At the LDA level, rhombohedral ScBS₃ (R3̄c, #167) shows an electron effective mass of 0.74 electron masses.